[PBEsol] Ca4In4SbAs3 (R3m): ρ = 4.841 g/cm^3, nearest-neighbor distance averaged over all atoms = 2.856 angstrom, cell parameter a = 8.370 angstrom, lattice parameter c = 16.39 angstrom, average nearest-neighbor distance around Sb (CN = 7) = 3.078 angstrom, average nearest-neighbor distance around As (CN = 7) = 3.001 angstrom
[PW91] W (110) surface, 6.7 Å film (remark: doubtful: it includes the strain energy of another functional's geometry): surface energy σ = 3.26 J m-2 [expt.: W (Im-3m): mean surface energy = 2.8 J/m² (solid-vapor surface)]